| Compound | Symmetry | Method | Bulk modulus [GPa] |
|---|---|---|---|
| monoclinic strontium zinc tungstate | - | r2SCAN meta-GGA | 151 |
| NiRaS₂ | Cmcm | r2SCAN+U | 46 |